DFT results

aqueous [Ge(C2H4NO2)(OH)5]²⁻, octahedral, singlet, ligand bound by 1 amine N; ligand, in any protonation state: glycinate / B3LYP-D4/C-PCM with no outer waters / bond length from Ge to the ligand's amine N: 2.196 Å / shortest bond length from Ge to hydroxide: 1.886 Å / longest bond length from Ge to hydroxide: 1.905 Å